DFT results

Al12CoNi2 in C2/m, monoclinic by vdW-DF2 (remark: doubtful: it includes the strain energy of another functional's geometry) → mixing enthalpy with respect to Cmmm Al4Co and Cmmm Al4Ni 39.40 meV/atom